compound, symmetry, system, method, remark, result
scission of the Si-N bond of Si(NH2)3-NH2 (a Si3N4 model cluster) by OH⁻ in aqueous solution, -, "2 further explicit waters, etchant at 1 mol/L, associative path", PBE0-D3(BJ)/SMD//B3LYP-D4, this method missed its lab check; the change with temperature is unreliable; ωB97M-V's Si-N barriers are far below those from measured etch rates, "log₁₀(k_TST/s⁻¹) per bond (80 °C, [etchant] = 1 M) 0.3"
NbAs, I41md, "cleavage on the (001) plane, NbAs-type structure, cut between atomic planes 1.97 Å apart, with Nb outermost on one side and As on the other", DFT-r2SCAN, r2SCAN probably overstates the clean faces' magnetism, rigid decohesion energy at an opening of 1.4 Å 3.075 J m⁻²; rigid decohesion energy at an opening of 1.9 Å 3.610 J m⁻²; rigid decohesion energy at an opening of 2.6 Å 3.931 J m⁻²; rigid decohesion energy at an opening of 3.6 Å 4.071 J m⁻²; unrelaxed W_sep at large separation 4.143 J m⁻²
wurtzite GaN with Be on 4.17% of the cation sites and Si on 4.17% of the cation sites, -, "stress-free, one quasi-random Ga44Be2Si2N48 cell", DFT-r2SCAN, not checked against measurements, open-circuit longitudinal sound velocity along the c axis 8.29 km/s
single Ag adatom on monolayer h-BN under 3% of biaxial tension, -, -, rev-vdW-DF2, the same calculation in r2SCAN+rVV10 missed its lab check on barriers, "Ed (hopping, easiest direction) 0.006 eV"
reaction Si3H8* + I* → SiH3SiH2SiH2* + HI* on Mo/Si-terminated tetragonal MoSi2(110), -, -, optB88-vdW//rev-vdW-DF2, the same calculation in rev-vdW-DF2 missed its lab check; an adsorbate has partly split; the top lies below the separated reactants or products, activation barrier from reactants adsorbed at infinite separation 1.13 eV
molybdenum substituting for aluminum at the (211) twin boundary in θ-CuAl2, -, "substituting on the most open Al site, one solute atom per 0.74 nm²", DFT-r2SCAN, not checked against measurements, "segregation energy E_seg (zero: solute substituting in bulk CuAl2, negative: bound) -0.16 eV"
bare (111)-oriented aluminum surface, -, "ordered monolayer of the thiol C11H25NS (R-SH → RS* + ½ H2, R = 11-aminoundecyl), 3.63 molecules per nm², 1 per cell", rev-vdW-DF2, this kind of calculation missed its lab check; such tilts were far too large, tail tilt angle θ from the surface normal 49 deg
SiHCl3 adsorbed on Co/Si-terminated CoSi(100) precovered with 20.5 Co per nm², -, 1.17 nm² cell, optB88-vdW//rev-vdW-DF2, the same calculation in rev-vdW-DF2 missed its lab check on clean surfaces; it may split as it lands; a pose with a barely broken bond is lower; an adsorbed state may be short-lived; it binds differently on the clean surface, adsorption energy penalty vs. the clean surface (positive = weaker binding) 0.46 eV
H interstitial in an amorphous In-Hf mixed oxide (In:Hf = 5:1 by moles of metal), -, mean over O sites bonded to 1 In + 2 Hf, DFT-r2SCAN, a learned potential made the glass; not checked against measurements, site energy relative to the O-site mean in charge state +1 0.10 eV
bare (111)-oriented iridium surface, -, "ordered monolayer of the thiol C11H25NS (R-SH → RS* + ½ H2, R = 11-aminoundecyl), 3.93 molecules per nm², 1 per cell", optB88-vdW on rev-vdW-DF2 geometries, not checked against measurements; a thicker slab probably binds a little more strongly, energy change per molecule on reaction of the gas with the uncoated surface (negative if energy is released) -3.06 eV
RuO2, "P42/mnm, no. 136", V_Ru–S complex, PBEsol on rescaled r2SCAN geometries, "not checked against measurements; run without spin, though r2SCAN would give the crystal moments", base-10 logarithm of the number of vacancies per host atom needed to bind half of the sulfur atoms at 100 °C -62.4; base-10 logarithm of the number of vacancies per host atom needed to bind half of the sulfur atoms at 400 °C -34.9; base-10 logarithm of the number of vacancies per host atom needed to bind half of the sulfur atoms at 800 °C -22.2
aqueous reaction H3PO4 + H8O7Si5 (SMILES O[Si]12O[SiH2]O[SiH](O[SiH2]O1)O[SiH2]O2) → H2O + H9O10PSi5 (SMILES O=P(O)(O)O[Si]12O[SiH2]O[SiH](O[SiH2]O1)O[SiH2]O2), -, "undissociated molecules at 1 mol/L in pure water, no explicit solvent", LC-ωPBE-D3(BJ)/SMD//B3LYP-D4, checked against only a few measurements, reaction free energy at 25 °C 12.6 kJ/mol
"slab model of the orthorhombic Pca21 Hf0.5Zr0.5O2 (001) surface (free-standing, 6 cation layers)", -, "polar axis c, Hf and Zr in alternate planes, 1×2 cell, with 2 × (OH⁻ added on the positive face and H⁺ added on the negative face), doped with 1 Mg for Hf and 1 O vacancy per 53 Å² cell, dopants in the outermost cation layer at the polarization's negative face", one-shot HSE06 on r2SCAN+rVV10 orbitals and geometries, not checked against measurements; includes a lasting rearrangement of the host; sensitive to the arrangement of H; the k-mesh can miss a band edge, ionization energy I at the face with positive polarization charge 7.43 eV; ionisation energy at the polarisation's negative face 6.43 eV; EA (positive polar face) 2.19 eV; electron affinity of the negative polar surface 1.19 eV; theoretical band gap (counting any surface states) 5.24 eV
bare β-Ga2O3(010), -, "reaction H2 → H* + H* (dissociative adsorption), 1.37 nm² cell", RPBE//r2SCAN+rVV10, r2SCAN+rVV10 missed its lab check on barriers; a product with both H on O may be much lower, reverse barrier 0.81 eV
amorphous InZnO_x (In/Zn = 1/2), -, "O atom (bonded to 3 In at 2.10 to 2.19 Å), defect-free, quenched sample 6", LAK on r2SCAN geometries, such values missed their lab check; a learned potential made the glass, oxygen-17 quadrupolar coupling C_Q 3.24 MHz
"La2O3(0001) (hexagonal, bare surface)", -, "etch step (*Br)3(*O)2(*OH)2La → the surface without it + LaBr3(g) (LaBr3 leaving; once the site has reacted with 3 HBr), 1.20 nm² cell", rev-vdW-DF2//r2SCAN+rVV10, not checked against measurements; other bonds change too, ΔE_rxn including desorption of the products 4.39 eV